Be₃CoV₃B₂ in P-62m, (0001) surface, nonmagnetic calculation by r2SCAN -> surface energy 3.3 J/m²
AlBPN in R3m, (01-18) surface by r²SCAN+rVV10 -> surface energy 1.8 J/m²
Th₂Ge₂NbN₇ in P-42₁m, (211) surface by r2SCAN (remark: may be polar) -> surface energy 1.4 J/m²
AlGa₂O₄ in C2/m, (20-1) surface by r2SCAN -> surface energy 0.9 J/m²
InMg₂B₂ in R-3m, (0001) surface by r²SCAN+rVV10 -> surface energy 0.9 J/m²
Hf₃Pt₂O₁₀ in C2/m, (401) surface by r2SCAN -> surface energy 1.1 J/m²
BaAg2Te2 in Pnma, (011) surface by r²SCAN+rVV10 -> surface energy 0.6 J/m²
GaAlSi2Se2 in P-3m1, (10-11) surface by r²SCAN+D4 -> surface energy 1.0 J/m²
Ta₂ZrS₆ in P-31m, (0001) surface by r²SCAN+rVV10 -> surface energy 0.2 J/m²
alpha-cobalt in P6₃/mmc, (10-10) surface by r2SCAN -> surface energy 2.4 J/m² [experiment: Co (β (HCP), P63/mmc): mean surface energy 2.1 J/m²]
Hg₂PtPd in I4/mmm, (111) surface by r2SCAN -> surface energy 1.0 J/m²
Sc₄TlKTe₈ in R3m, (0001) surface by PBEsol -> surface energy 0.2 J/m²
VCs₄Se₄ in P4₂/nmc, (100) surface by r2SCAN -> surface energy 0.2 J/m²
mercurous tungstate in Pc, (010) surface by r2SCAN -> surface energy 0.3 J/m²
AlIn₄Li₂As₃Se₄ in I-4m2, (118) surface by r²SCAN+rVV10 -> surface energy 0.8 J/m²
Zr8Ta3SbO26 in C2, (001) surface by r2SCAN -> surface energy 1.6 J/m²